- (100)-oriented MoAs2 surface (Cmc21), 9.7 Å film: DFT (PBEsol) work function 4.25 eV
- (11-20)-oriented NiAgCu4Al2 surface (R3m), 4.1 Å film: SG4 work function 4.41 eV
- Fe10Si, film with its surfaces parallel to the (100) planes, about 10 Å thick, with Co for the outermost Fe: optPBE-vdW work function 4.50 eV
- (110)-oriented HfNbIn surface (I4mm), 22.6 Å film: DFT (PBEsol) work function 4.49 eV
- (110)-oriented LaPt2SnP surface (P4/nmm), 8.9 Å film: DFT (r2SCAN) work function 4.07 eV
- AuCu2Sn4, film with its surfaces parallel to the (0001) planes, about 9 Å thick (on the ordered crystal's own axes), with Pb for the outermost Sn: HSEsol work function 3.96 eV
- (001)-oriented LaPdIn2 surface (Cmcm), 7.5 Å film: DFT (r2SCAN) work function 3.84 eV
- (100)-oriented Sc4TiO4Se4 surface (C2/m), 13.1 Å film: DFT (PBEsol) work function 3.91 eV
- (100)-oriented CoAl3 surface (P42/mnm), 9.3 Å film: hybrid DFT (HSE06) work function 4.32 eV
- (110)-oriented Sc3TiIr4 surface (P4/mmm), 10.9 Å film: r2SCAN+SOC work function 4.20 eV
- (001)-oriented SrBiAs surface (Cmcm), 8.7 Å film: SG4 (remark: doubtful: the cells may differ in a second way, such as a distortion that only some of them made, so their differences needn't come from the stated change) work function 3.33 eV
- (100)-oriented VW4Si3 surface (I4/mcm), 9.6 Å film: HSE12s work function 4.81 eV
- (101)-oriented CaAu4Ag2 surface (I4/mmm), 12.8 Å film: DFT (r2SCAN) work function 4.60 eV
- Ta8Pt (Fmmm), (001) surface, 20.5 Å film: v2-sregTM work function 4.86 eV
- VIr2Zn (P4/mmm), (110) surface, 3.9 Å film: DFT (PBEsol) work function 4.92 eV
- (11-20)-oriented MnCuGa surface (P-6m2), 10.2 Å film: AM05 work function 4.40 eV
- Sn2AsTe (R-3m), (11-20) surface, 6.3 Å film: DFT (r2SCAN) work function 4.59 eV
- Co3Si, film with its surfaces parallel to the (100) planes, about 8 Å thick, with Ni for the outermost Co: DFT (PBEsol) work function 5.08 eV
- (010)-oriented Hf3Zr6N surface (Cmc21), 8.4 Å film: hybrid DFT (HSE06) work function 3.43 eV
- (11-20)-oriented CaAu2AgAl2 surface (P-3m1), 11.1 Å film: DFT (r2SCAN) work function 4.24 eV
- (010)-oriented SrY2Ni4Ga2 surface (C2/m), 8.1 Å film: DFT (PBEsol) work function 3.50 eV
- (100)-oriented CaRh2Al2 surface (P4/mbm), 7.4 Å film: BEEF-vdW work function 4.55 eV
- (100)-oriented NbIr surface (Pmma), 13.7 Å film: DFT (r2SCAN) work function 4.24 eV
- (11-20)-oriented CoPtGe4 surface (R-3m), 8.1 Å film: DFT (LDA) work function 5.03 eV
- Hf2N (Pnnm), (010) surface, 13.6 Å film: DFT (PBEsol) work function 3.60 eV
- NbPd2, film with its surfaces parallel to the (110) planes, about 9 Å thick, with Hf for the outermost Nb: DFT (r2SCAN) work function 4.31 eV
- (010)-oriented RuRhPtAl3 surface (Amm2), 6.2 Å film: DFT (LDA) work function 4.91 eV
- NbNiSn (F-43m), (110) surface, 12.6 Å film: DFT (PBEsol) work function 4.61 eV
- (110)-oriented Ta3Ru2Al surface (P4/mmm), 4.2 Å film: HSE12s+SOC work function 4.40 eV
- (010)-oriented PdNi2B surface (Cmcm), 8.3 Å film: hybrid DFT (HSE06) work function 4.64 eV
- (11-20)-oriented KIrF6 surface (R-3m), 7.6 Å film: DFT (PBEsol) work function 6.99 eV
- Y2SiSe (I41/amd), (110) surface, 8.1 Å film: HISS work function 3.79 eV